DFT results

tungsten trisulfide (P4/nmm) (at p = 4 GPa) was studied in SCAN (remark: doubtful: it includes the strain energy of another functional's geometry), where its H − H(P6/mmm) equals -8.80 meV per atom.